First-principles data

When AlBNP (space group P-6m2) is calculated with HSE06@PBE, the calculated smallest direct gap is 1.587 eV.
We ran PET-MAD-S 1.6 (machine-learned potential) on HfSi₅N₈ (space group I-4) and found that its average volume per atom is 10.5 Å³/atom.
When a sheet of germanium monoselenide (same cell size and shape as SnSe) is calculated with PBE, the mean NN distance is 2.515 Å, the thickness t measured between outermost atomic centres is 2.493 Å and the mean Ge-site bond distance (CN = 5) is 2.980 Å.
We ran SevenNet-l3i5 (machine-learned potential) on IrRu (space group P4/mmm) and found that its average volume per atom is 14.3 Å³/atom.
We ran r2SCAN on MoSi2-type AlAu₂ (space group I4/mmm) (under 16 GPa pressure) (remark: without LO-TO splitting) and found that its highest phonon wavenumber at q = 0 (without LO–TO splitting) is 250 cm⁻¹.
We ran r2SCAN+rVV10 on h-boron nitride ([1-100] axis strained by +3.6%, remaining dimensions unchanged) and found that its strain energy E_s is 30.92 meV per atom and its longitudinal stress in uniaxial tension (+) or compression (−) is 30.61 GPa.
We ran PET-OMat-S (machine-learned potential) on Zr3TaSi8 (space group C222) and found that its bulk modulus K is 131 GPa.
We ran Stillinger-Weber (force field) on Hg3Zn5S8 (space group Pm) and found that its bulk modulus K is 87 GPa.
We ran PBE on Ag2In (space group Pmm2) (+1.2% biaxial strain in the (100) plane) and found that its first-shell In bond distance (max.) is 3.574 Å and its out-of-plane strain normal to (100) is -1.085 %.
We ran r2SCAN on FeMnGe₄ (space group I422) and found that its magnetic moment per atom is 0.58 Bohr magnetons per atom.
When RuNi (space group P4/mmm) is calculated with WC, the N(E) within ~0.2 eV of E_F is 1.364 states/eV per atom and the average electron speed at the Fermi level is 3.806 10⁵ m/s.
We ran rev-vdW-DF2 on Sn₂CuGeO₄ (space group Cm) (under 2 GPa pressure) and found that its cell parameter a is 4.835 Å, its cell length b is 4.493 Å, its unit-cell parameter c is 10.72 Å, its theoretical density is 6.355 g/cm³, its mean NN distance is 2.026 Å and its mean Cu-site bond distance (CN = 2) is 2.033 Å.